Simulation summary

N dopant at the O site of amorphous In-Zn-O with cation ratio In:Zn = 1:5, O site originally coordinated by four Zn atoms at 1.94, 1.96, 1.96 and 2.03 Å / HSE (remark: a learned potential made the glass; not checked against measurements, and a related check on crystals missed; one site in one model) / E(-/+) - E_VBM 1.38 eV
α-quartz silica (P3₂21), defect pair of a substitutional B impurity at the Si site and a substitutional P impurity at the Si site, most favourable atomic arrangement for each defect charge / HSE (remark: the supercell may bias an open shell's anisotropy; not checked against measurements) / hydrostatic strain-induced shift in formation energy for charge state q = +1 at ΔV/V = -1.5%, with EF at the valence band maximum -88 meV / hydrostatic strain-induced shift in formation energy for charge state q = +1 at ΔV/V = +1.5%, with EF at the valence band maximum 97 meV / ΔE_form (-2% biaxial strain, (001) plane, q = +1, EF at VBM) -248 meV / ΔE_form (+2% biaxial strain, (001) plane, q = +1, EF at VBM) 298 meV / formation energy at -1% strain under [100] uniaxial stress relative to the unstrained crystal, charge state +1, energetically most favourable orientation, Fermi level at the valence band maximum -69 meV / formation energy at +1% strain under [100] uniaxial stress relative to the unstrained crystal, charge state +1, energetically most favourable orientation, Fermi level at the valence band maximum 56 meV
baddeleyite (zirconium dioxide), substitutional In impurity at the Zr site / r²SCAN (remark: this charge state isn't settled) / r_min(In–O), charge state q = +2 2.11 Å / off-centre displacement of the In atom at charge +2 0.34 Å / r_min(In–O), charge state q = +1 2.09 Å / off-centre displacement of the In atom at charge +1 0.20 Å
Ru (ruthenium) (Fm3̄m), Li_Ru at the ISF on the (111) plane / r2SCAN (VASP) / Q_Bader(Li), site nearest the fault plane 0.8 e / distance from Li on the site closest to the fault plane to its nearest Ru neighbor 2.662 Å / off-center displacement of Li at the site closest to the fault plane 0.07 Å / Bader charge on Li in the bulk-like region far from the fault 0.8 e / minimum Li–Ru distance far from the fault plane 2.711 Å / off-center displacement of Li far from the fault 0.00 Å
MgCl₂(101̄4) surface, reaction Mg* + 2 Cl* + Hhfac(g) → Mg vacancy + MgCl(hfac)(g) + HCl(g) at a top Mg atom (originally bonded to 5 Cl), lateral cell area of 1.56 nm² / HSE06-D3(BJ)//r2SCAN+rVV10 (remark: r2SCAN+rVV10 missed its lab check on which materials etch) / overall energy of reaction per atom etched 2.82 eV
SiHF* dissociation to SiH* + F* on Ni-terminated δ-Ni₂Si(100) (cell axes ordered b < a < c) / RPBE//rev-vdW-DF2 (remark: not checked against measurements) / reaction energy relative to isolated adsorbed species, without coadsorbate interactions 0.59 eV
elementary step SiHBr₂* → SiHBr* + Br* over the silicon-terminated (021) facet of C49-phase TiSi₂ (axis convention a < c < b) / rev-vdW-DF2 (remark: not checked against measurements) / reaction energy relative to isolated adsorbed species, without coadsorbate interactions -0.58 eV
F⁻-induced Ge–H bond scission in the SiGe model cluster GeH(SiH₃)(OH)–H in water, 3 additional explicit water molecules, 1 M etchant, associative pathway, not the lowest path found / r2SCAN-D4/SMD//B3LYP-D4 (remark: this method missed its lab check; rough, as a constrained structure stands in for a saddle; ωB97M-V's barriers for Ge and SiGe are far above those from measured etch rates) / ΔG‡(25 °C, largest rise from reactants or any earlier minimum) 124.1 kJ/mol
an O vacancy with added 2 H near the interface of amorphous Al2O3 on amorphous InGaZn4O7, 2.2 Å into the amorphous InGaZn4O7 from interface 1 / HSE (remark: one site in one model; a lower structure may be missing; the passivant doesn't stay bonded at the defect; includes a wider rearrangement of the stack; not checked against measurements) / binding energy, positive = bound, referenced to 2 separate H interstitial atoms 6.9 Å into the amorphous InGaZn₄O₇, at EF = EV(a-InGaZn₄O₇) -1.32 eV / interstitial-H binding energy (positive if bound) relative to 2 separate H_i 6.9 Å into amorphous InGaZn₄O₇, Fermi energy at the a-InGaZn₄O₇ gap center -1.32 eV
Lu₂Ni₂Al (Immm), relaxed using the r2SCAN functional, a the shortest axis and c the longest / HSE / ballistic-limit conductance per cross-sectional area, current crossing the (001) plane 0.510 ×10¹⁵ S/m² / ballistic-limit conductance per cross-sectional area, current crossing the (100) plane 0.658 ×10¹⁵ S/m² / ballistic-limit conductance per cross-sectional area, current crossing the (010) plane 0.328 ×10¹⁵ S/m² / ballistic-limit conductance per cross-sectional area, current crossing the (110) plane 0.579 ×10¹⁵ S/m² / ballistic-limit conductance per cross-sectional area, current crossing the (101) plane 0.674 ×10¹⁵ S/m² / ballistic-limit conductance per cross-sectional area, current crossing the (011) plane 0.392 ×10¹⁵ S/m²
RuAl (ruthenium aluminide) (Pm3̄m), freestanding NW (wire axis ∥ [111], D = 1.56 nm), 74 atoms/cell, cell formula Al₃₇Ru₃₇ / PBEsol on rescaled r2SCAN geometries (remark: this method missed its lab check on elements' work functions) / workfunction ϕ 4.74 eV
reaction Ni(Cp)* → Ni* + (Cp)* on Al/Ni-terminated NiAl(110) precovered with 2.4 Ni(Cp) per nm², simulation cell of 1.64 nm² in the surface plane / rev-vdW-DF2 (remark: this method puts whole depositions too far uphill) / reaction energy relative to isolated adsorbed species, without coadsorbate interactions 0.74 eV
zinc-blende indium arsenide, F interstitial defect, in the q = -1 charge state / r²SCAN (remark: the host's gap nearly or wholly closes in this functional) / F–In stretching force constant for the nearest In atom 0.0 eV/Å² / bond-stretching force constant between fluorine and each of its 2nd to 4th closest indium atoms 0.0 eV/Å² / force constant k of the F–As stretch (6 nearest As atoms) 1.2 eV/Å²
bond scission of adsorbed CH₂OH that gives CHOH* and H* on rhodium (111) / RPBE//rev-vdW-DF2 / activation energy from the adsorbed reactant 0.48 eV
wurtzite AlN with Sc on 25% of the cation sites, (0001) film at +3% biaxial strain, one quasi-random Al36Sc12N48 cell, uniform polarization reversal through the layered hexagonal structure / r²SCAN (remark: not checked against measurements) / switching barrier Eb 111.4 meV per formula unit / ΔE between final and initial polarization states, E_final − E_initial, with dopants kept on their original sites 3.3 meV per formula unit
acid dissociation [Cu(NH₂OH)(H₂O)₅]²⁺ ⇌ [Cu(NH₂OH)(OH)(H₂O)₃]⁺ + H₂O + H⁺ in water, ligand, in any protonation state: hydroxylamine / PBE0-D3(BJ)/SMD//B3LYP-D4 with 12 explicit outer waters (remark: the same calculation in ωB97M-V/SMD missed its lab check; the method's mean absolute error on like measurements is 2.2 log units) / pK_a at 25 °C 3.6